Formula, Space group, Case, Functional, Remark, Result
Al2Ga2SbAs3, Pmm2, -, HSE06, -, calculated band gap 1.21 eV
CsTaTeO6, P312, -, PBEsol, -, static dielectric constant 9.5
tetragonal Rb2VF4, I4/mmm, +0.5% biaxial strain in the (001) plane, r²SCAN, -, calculated band gap 1.88 eV
trigonal Sn3Se4Te2, P3m1, at 2 GPa, r²SCAN+D3(BJ), -, lowest optical phonon at the zone centre (negative if imaginary) 22.29 cm⁻¹
Cu2SnS3, Imm2, "+2% biaxial strain in the (001) plane, other dimensions held", HISS, doubtful, calculated band gap 1.07 eV
rhombohedral In2Al3P5, R3m, -, revTPSS, doubtful: it includes the strain energy of another functional's geometry, formation energy -0.39 eV/atom
monoclinic PbSi3C3Sn, Pm, -, mBEEF, -, density of states within about 0.2 eV of the Fermi level 0.283 states/eV per atom
trigonal HfZrSe2Te2, P-3m1, -, r²SCAN+rVV10, -, calculated band gap 0.00 eV